Compound & Symmetry & Theory & Result \\
\hline
tetragonal BiAl2S4 & P4/nnc, tetragonal & r²SCANh & formation energy from the elements -1.05 eV per atom \\
orthorhombic ZrFe4Si2 & Pnnm, orthorhombic & r²SCAN+DMFT at 600 K with a fixed double counting, paramagnetic, from the conductivity under 0.5 eV & plasma energy ħω_p from σ_1(ω) below 0.5 eV in dynamical mean-field theory 3.81 eV \\